Simulation summary

[r2SCAN+rVV10] single Mo adatom on the W(110) surface whose outermost layer is one-quarter Zr (remark: this method missed its lab check on metal adatoms; the added element's arrangement is assumed): E_ads (vs. isolated atom, negative = bound) = -5.235 eV
[r2SCAN+rVV10] individual copper adatom on a two-monolayer pseudomorphic iridium film on Ru(0001) (remark: this method missed its lab check on metal adatoms; the program warned about an electronic state; the added element's arrangement is assumed): E_ads (vs. isolated atom, negative = bound) = -3.788 eV
[RPBE] single aluminum atom on the (100) face of copper (remark: the same calculation in r2SCAN+rVV10 missed its lab check on metal adatoms): E_ads (vs. isolated atom, negative = bound) = -3.038 eV
[RPBE] single manganese atom on the (111) face of iridium (remark: the same calculation in r2SCAN+rVV10 missed its lab check on metal adatoms): E_ads (vs. isolated atom, negative = bound) = -3.285 eV
[DFT-PBEsol] single Mo atom adsorbed on Mo(211) (remark: the same calculation in r2SCAN+rVV10 missed its lab check on metal adatoms): E_ads (vs. isolated atom, negative = bound) = -6.237 eV
[r2SCAN+rVV10] isolated Cu adatom on one Ru layer pseudomorphic with Ta(110) (remark: this method missed its lab check on metal adatoms; the slab's magnetism may be an artefact; the clean slab's structure differs between functionals; the added element's arrangement is assumed): E_ads (vs. isolated atom, negative = bound) = -3.820 eV
[r2SCAN+rVV10] single copper atom on the (111) face of rhodium (remark: this method missed its lab check on metal adatoms; the slab's magnetism may be an artefact): E_ads (vs. isolated atom, negative = bound) = -3.449 eV